Computed values

compound	space group	theory	result
AlV3O6	R3	r2SCAN+rVV10	D_calc 4.79 g/cm3; decomposition energy (negative if stable) 33 meV per atom; cohesion energy 6.40 eV per atom
Pd3Tl2TeS	R3m	r2SCAN	calculated energy band gap 0.0 eV